compound; system; theory; remark; shortest Cl-Ti contact [Å]; shortest Cl-Si contact [Å]; Bader charge qB of the Cl impurity [e]; solute-induced expansion normal to the boundary (relative to the clean boundary) [Å]
Cl on Si sites of the (101) twin boundary in the C54 polymorph of TiSi2; coverage of 2.49 solute atoms per nm², with c the longest axis and a the shortest; DFT-r2SCAN; the solute's site lies off the boundary plane; 2.48; 2.57; -0.85; 0.15